DFT results

compound, symmetry, theory, Debye characteristic temperature from elastic data [K]
Li2Ba2SbBi, No. 187, optB88-vdW, 219.8
MgZr2Ge, P4/mmm, HSE06 hybrid DFT, 352.7
Sr2WCO6, No. 2, HISS, 435.0
ordered LaIn0.5Al0.5, No. 123, HSE06 hybrid DFT, 240.6
Pb6S5Se, No. 12, DFT (PBEsol), 226.4
MgCu2Ga, No. 123, DFT (PBEsol), 330.5
KLaGeF6, P3, r2SCAN meta-GGA, 305.6
Ba4ClF7, No. 6, DFT (PBEsol), 171.0
ordered AlP0.6As0.4, No. 44, PET-MAD-S 1.6+D3(BJ) (machine-learned potential), 465.3
LaGaAl, No. 187, WC, 345.4
CsRbLi4P2, Pmm2, PET-MAD-S 1.6+D3(BJ) (machine-learned potential), 271.4
ScSeF, P63/mmc, DFT-LDA, 455.1
RbK2ScCl6, No. 148, PET-OMat-S (machine-learned potential), 166.4
Sc2AlInO6, P21/c, DFT (PBEsol), 585.9
ordered Sc0.25In0.25Al0.5N, No. 166, DFT (PBEsol), 787.8
Sc2GeC, R3m, DFT (PBEsol), 501.0
Ga2In2N3As, No. 8, PET-OMat-S (machine-learned potential), 342.6
MgGeN2, No. 166, DFT (PBEsol), 818.9
SrSWO6, No. 143, DFT (PBEsol), 271.8
Ca2AuO2I, No. 166, DFT (PBEsol), 242.1
Ba2GeSe4, Ama2, DFT (PBEsol), 167.1
MnFe, P4/mmm, DFT-LDA, 663.2
Y2Ir2Ga, Immm, HISS, 260.6
ordered AlAs0.25P0.75, No. 38, GFN1-xTB (tight binding), 437.0
ordered In0.8Al0.2As0.6Sb0.4, No. 44, DFT (PBEsol), 232.2
CaMg2Se3, Immm, PET-MAD-S 1.6 (machine-learned potential), 362.3
MgRuGa, Cmcm, HSE06 hybrid DFT, 387.6
WTi3Si2Ge2, No. 47, DFT (PBEsol), 392.1
TaCuGa2, No. 123, HSE06 hybrid DFT, 381.6
Co2WAl, No. 123, DFT (PBEsol), 518.9
MgGa2Se4, No. 63, DFT (PBEsol), 238.0
ordered ScTlS0.5Se1.5, No. 156, DFT (PBEsol), 239.0